Task: estimate the PBEsol+D3(BJ) result for ZnIn2SiN4 (I-42m, No. 121).
Answer: volume 12 Å^3/atom

Q: What does HSE06 give for LaCu2Sn3 (P6/mmm, No. 191)?
A: The calculated electronic band gap is 0.0 eV.

Task: estimate the HSE06 result for NbMo2 (Cmcm) (at 4 GPa).
Answer: mean density of states in a window of roughly ±0.2 eV centred on EF 0.384 states/eV per atom

Q: What does rMS-RPBEl give for CaAgP (P63/mmc)?
A: The heat of formation is -0.7 eV/atom.

Task: estimate the N12 result for CoSnSb (F-43m, No. 216).
Answer: frequency of the lowest Γ-point optical mode (negative values denote imaginary frequencies) 160.6 cm^-1

Task: estimate the r2SCAN result for TiIr2Au (P4/mmm, No. 123).
Answer: ρ 17.48 g cm⁻³, mean nearest-neighbour (NN) spacing 2.743 Å, lattice parameter a 3.979 Å, c 3.776 Å and mean Au-site bond distance (CN = 12) 2.766 Å

Q: What does PBEsol give for NbIr3 (P63/mmc, No. 194) (fixed WIr3 cell) (remark: without LO-TO splitting)?
A: The maximum zone-center phonon frequency (no LO-TO splitting) is 240 cm^-1.

Q: What does PET-OMat-S (machine-learned potential) give for Cu3Ag (Cmmm, No. 65)?
A: The heat of formation is 0.1 eV/atom.

Q: What does EAM (force field) give for Cu2AgAu (P2/m, No. 10)?
A: The volume is 15 Å^3/atom.

Task: estimate the HSE06 result for SrPt3Ga2 (P6/mmm, No. 191).
Answer: frequency of the lowest Γ-point optical mode (negative values denote imaginary frequencies) 47.99 cm^-1

Task: estimate the r²SCAN+rVV10 result for Pb5Se4Te (C2/m) (+1.5% uniaxial strain along [001], other dimensions held).
Answer: calculated Eg (direct) 0.762 eV

Task: estimate the PET-MAD-S 1.6 (machine-learned potential) result for Sr2CdSb2 (Cmc21, No. 36) (ε = +1% along [001], all other strain components zero).
Answer: frequency of the lowest Γ-point optical mode (negative values denote imaginary frequencies) 50.03 cm^-1